Crystal	Space group	System	Theory	Result
AgAlTe₂	R3̄m, #166	-	MACE-MPA-0 (machine-learned potential)	lowest optical phonon frequency at Γ (imaginary shown as negative) 49.51 cm^-1
Ir₃PtCu₄	P4/mmm, #123	on the lattice of Ir3PtAl4	r²SCAN	density of electronic states g(E) within roughly 0.2 eV on either side of the Fermi level 1.599 states/eV per atom